harmonic transition-state theory on RPBE//rev-vdW-DF2 gives transfer of the cyclo-C(CH2)CHCHCHCH ligand from the Rh adatom of Rh(cyclo-C(CH2)CHCHCHCH)* to the Rh(100) surface a log10 of the backward rate constant in s⁻¹ (300 °C, per site at unit coverages) of 5.1.
harmonic transition-state theory on r2SCAN+rVV10//rev-vdW-DF2 gives the reaction Si3H8* → SiH3SiHSiH3* + H* on Ni/Si-terminated NiSi(010) (axes b < a < c) (remark: the same calculation in rev-vdW-DF2 missed its lab check on barriers; the surface itself rearranges; an adsorbate has partly split; further bonds break past the saddle) a log10 of the backward rate constant in s⁻¹ (300 °C, per site at unit coverages) of 0.6.
harmonic transition-state theory on rev-vdW-DF2 predicts that the reaction NH2* + O* → NH* + OH* on the Ir(100) surface (remark: this method missed its lab check on barriers) has a log10 of the backward rate constant in s⁻¹ (300 °C, per site at unit coverages) of 11.5.
harmonic transition-state theory on RPBE//rev-vdW-DF2 predicts that the reaction Si3H8* → SiH3SiH2SiH2* + H* on Si-terminated MnP-type RhSi(011) (axes b < a < c) precovered with 4.4 PF3 per nm² (cell cross-section 1.58 nm^2) (remark: the saddle has no imaginary mode on a rigid slab) has a log10 of the backward rate constant in s⁻¹ (300 °C, per site at unit coverages) of 10.0.
harmonic transition-state theory on RPBE//rev-vdW-DF2 predicts that CH2C(CH)NH2(ads) → CH2C(CH)NH(ads) + H(ads) on Al/Cu-terminated θ-CuAl2(101) (remark: a pose that displaces a surface atom is lower) has a log10 of the backward rate constant in s⁻¹ (300 °C, per site at unit coverages) of 2.0.
harmonic transition-state theory on optB88-vdW//rev-vdW-DF2 gives AlH(CH3)2(ad) → Al(CH3)2(ad) + H(ad) on Al/Ir-terminated IrAl(110) precovered with 9.8 × 10¹⁴ F atoms/cm² (cell cross-section 1.02 nm^2) (remark: the same calculation in rev-vdW-DF2 missed its lab check on clean surfaces' barriers; the surface itself rearranges; an adsorbed state may be short-lived; the layer has a lower arrangement that the search missed; the saddle has no imaginary mode on a rigid slab; the layer rearranges into a higher form than its reference, and a lower one may exist; the search may have missed a lower arrangement of the layer; may include a further rebuilding of the surface) a log10 of the backward rate constant in s⁻¹ (300 °C, per site at unit coverages) of 7.6.
harmonic transition-state theory on r2SCAN+rVV10//rev-vdW-DF2 predicts that the surface reaction CoCl2(ads) → CoCl(ads) + Cl(ads) on CoAl(110) (Al/Co termination, Al precoverage 14.3 nm⁻²) (cell cross-section 0.91 nm^2) (remark: the same calculation in rev-vdW-DF2 missed its lab check on clean surfaces' barriers; the surface itself rearranges; an adsorbed state may be short-lived; the slab's lower magnetic state isn't used; may be off by tenths of an eV, from the treatment of spin) has a log10 of the backward rate constant in s⁻¹ (300 °C, per site at unit coverages) of 9.6.
harmonic transition-state theory on RPBE//rev-vdW-DF2 gives the reaction HCOOH* → HCO* + OH* on Mo(321) precovered with 5.4 I per nm² (1.11 nm² cell) (remark: the layer rearranges into a higher form than its reference, and a lower one may exist) a log10 of the backward rate constant in s⁻¹ (300 °C, per site at unit coverages) of -4.8.